First-principles data

With HISS, we obtain for Cr on C's site in C in Fd-3m (net spin 2 μB at charge 0 and 1 μB at charge -1) an offset ΔQ of the potential energy curve minima for charge states 0 and -1 of 0.17 amu^½ Å and a maximum atomic displacement between charge states 0 and -1 of 0.01 Å.
Calculations on V_{Si}–Mg_{Si} in 4H-SiC (kk configuration on Si sites, total magnetic moment 0 μ_B for q = 0 and 1 μ_B for q = -1, metastable configuration for q = 0) with HISS (remark: the same atoms are lower as another defect; may be a broken-symmetry spin state) yield an offset ΔQ of the potential energy curve minima for charge states 0 and -1 of 1.00 amu^½ Å and a maximum atomic displacement between charge states 0 and -1 of 0.13 Å.
With r2SCAN, we obtain for Sb on Si's site next to interstitial Si in diamond cubic Si in Fd-3m (net spin 0 μB at charge +1 and 1 μB at charge 0, in a metastable form at charge +1) (remark: it has rearranged away from the named sites; one charge would lose its carrier to a band) an offset ΔQ of the potential energy curve minima for charge states +1 and 0 of 1.24 amu^½ Å and a maximum atomic displacement between charge states +1 and 0 of 0.08 Å.
Calculations on Os on Ga's site in zinc-blende GaP in F-43m (net spin 0 μB at charge +1 and 1 μB at charge 0) with r2SCAN yield an offset ΔQ of the potential energy curve minima for charge states +1 and 0 of 1.98 amu^½ Å and a maximum atomic displacement between charge states +1 and 0 of 0.12 Å.
With DD-r2SCAN, we obtain for As on N's site next to interstitial N in wurtzite GaN in P63mc (net spin 0 μB at charge +1 and 1 μB at charge 0, in a metastable form at charge +1) (remark: the pair isn't bound at some charges) an offset ΔQ of the potential energy curve minima for charge states +1 and 0 of 1.19 amu^½ Å and a maximum atomic displacement between charge states +1 and 0 of 0.06 Å.
Calculations on the point defect W_{i} in monoclinic HfO2 in P2_1/c (M_tot = 1 μ_B at q = +3, M_tot = 0 μ_B at q = +2) with HSE06 yield an offset ΔQ of the potential energy curve minima for charge states +3 and +2 of 2.56 amu^½ Å and a maximum atomic displacement between charge states +3 and +2 of 0.10 Å.
With HSE06, we obtain for the O interstitial near the SiO2/4H-SiC(11-20) interface (located 3.5 Å inside the amorphous SiO2 layer from interface 1, coordinated by 1 O + 1 Si at charge +1 and by 2 Si at charge -2) (remark: one site in one model; not converged with the cell's size; its depth differs with its charge; this method missed its lab check; includes rebonding) a total mass-weighted displacement, 0/-2 of 17.7 amu^½ Å.
Calculations on Ca on Ga's site next to a vacancy of Ga in beta-Ga2O3 in C2/m (on the Ga site with 4 O neighbours at a mean 1.84 Å and the Ga site with 4 O neighbours at a mean 1.84 Å, net spin 4 μB at charge +2 and 3 μB at charge +1, in a metastable form at charge +1) with DD-r2SCAN (remark: it has rearranged away from the named sites; one charge is never the lowest (negative U); the same atoms are lower as another defect; the spin is unsure) yield an offset ΔQ of the potential energy curve minima for charge states +2 and +1 of 2.64 amu^½ Å and a maximum atomic displacement between charge states +2 and +1 of 0.19 Å.
With DD-r2SCAN, we obtain for Li_{Zn}–Al_{Zn} in InGaZnO4 in P2/m (no cation disorder, net spin moment per supercell 1 μB in charge state +1 and 0 μB in charge state 0) an offset ΔQ of the potential energy curve minima for charge states +1 and 0 of 4.33 amu^½ Å and a maximum atomic displacement between charge states +1 and 0 of 0.34 Å.
Calculations on S on O's site next to Sn on Si's site in alpha-quartz SiO2 in P3221 (net spin 0 μB at charge 0 and 1 μB at charge -1) with DD-r2SCAN yield an offset ΔQ of the potential energy curve minima for charge states 0 and -1 of 6.60 amu^½ Å and a maximum atomic displacement between charge states 0 and -1 of 0.80 Å.
Calculations on the point defect Al_{Zr} in ordered Hf0.5Zr0.5O2 in Pc (M_tot = 2 μ_B at q = +1, M_tot = 1 μ_B at q = 0) with HSE06 (remark: the same atoms are lower as another defect) yield an offset ΔQ of the potential energy curve minima for charge states +1 and 0 of 3.16 amu^½ Å and a maximum atomic displacement between charge states +1 and 0 of 0.17 Å.
With HISS, we obtain for Mg on Al's site next to a vacancy of Al in wurtzite AlN in P63mc (net spin 2 μB at charge -2 and 1 μB at charge -3) (remark: the pair isn't bound at some charges) an offset ΔQ of the potential energy curve minima for charge states -2 and -3 of 1.26 amu^½ Å and a maximum atomic displacement between charge states -2 and -3 of 0.14 Å.